Computed values

1. Bi4Se2S (R-3m), neutral antisite bismuth on the selenium sublattice (BiSe), 28-atom cell, chemical potentials of the pure elements: SevenNet-0 (machine-learned potential) (remark: doubtful: it includes the strain energy of another functional's geometry) defect formation energy 1.14 eV